First-principles data

LiIn<sub>3</sub>As<sub>2</sub>Se<sub>2</sub> in P-4m2 / r2SCAN+rVV10 shifted to the HSE06 gap / n<sub>∞</sub> 2.86 / high-frequency relative permittivity 8.18 / refractive index at a wavelength of 589 nm 3.18 / long-wavelength birefringence 0.043 / birefringence value (Δn) at λ = 589 nm 0.063 / direct-transition absorption onset at α = 1 × 10⁴ cm⁻¹ 1.22 eV
Ra3Rh2H12 in P-3m1 / r2SCAN shifted to the HSE06 gap / n<sub>∞</sub> 2.00 / high-frequency relative permittivity 3.99 / refractive index at a wavelength of 589 nm 2.06 / long-wavelength birefringence 0.007 / birefringence value (Δn) at λ = 589 nm 0.006 / ν<sub>d</sub> 23
C<sub>16</sub>H<sub>30</sub>CrO<sub>4</sub>P<sub>2</sub> in P-1 / r2SCAN+rVV10 shifted to the HSE06 gap / n<sub>∞</sub> 1.78 / high-frequency relative permittivity 3.16 / refractive index at a wavelength of 589 nm 1.83 / long-wavelength birefringence 0.140 / birefringence value (Δn) at λ = 589 nm 0.173 / ν<sub>d</sub> 21
Cs<sub>2</sub>AuPS<sub>4</sub> in Pbcm / r2SCAN+rVV10 shifted to the HSE06 gap / n<sub>∞</sub> 2.07 / high-frequency relative permittivity 4.29 / refractive index at a wavelength of 589 nm 2.15 / long-wavelength birefringence 0.207 / birefringence value (Δn) at λ = 589 nm 0.238 / ν<sub>d</sub> 17
Na2HgO2 in I4/mmm / r2SCAN shifted to the HSE06 gap / n<sub>∞</sub> 1.94 / high-frequency relative permittivity 3.78 / refractive index at a wavelength of 589 nm 2.01 / long-wavelength birefringence 0.402 / birefringence value (Δn) at λ = 589 nm 0.458 / ν<sub>d</sub> 18
Cs2CaCdAs2 in P-4m2 / r2SCAN+rVV10 shifted to the HSE06 gap / n<sub>∞</sub> 2.69 / high-frequency relative permittivity 7.26 / refractive index at a wavelength of 589 nm 3.17 / long-wavelength birefringence 0.090 / birefringence value (Δn) at λ = 589 nm 0.075 / direct-transition absorption onset at α = 1 × 10⁴ cm⁻¹ 1.58 eV
Rb2AgScI6 in Fm-3m / r2SCAN+rVV10 shifted to the HSE06 gap / n<sub>∞</sub> 2.09 / high-frequency relative permittivity 4.35 / refractive index at a wavelength of 589 nm 2.22 / ν<sub>d</sub> 9.4 / direct-transition absorption onset at α = 1 × 10⁴ cm⁻¹ 3.18 eV / computed absorption edge offset above E<sub>g</sub> 0.04 eV
Y<sub>2</sub>VO<sub>5</sub> in P2<sub>1</sub>2<sub>1</sub>2<sub>1</sub> / r2SCAN+U shifted to the HSE06 gap / n<sub>∞</sub> 2.06 / high-frequency relative permittivity 4.24 / refractive index at a wavelength of 589 nm 2.13 / long-wavelength birefringence 0.135 / birefringence value (Δn) at λ = 589 nm 0.179 / ν<sub>d</sub> 17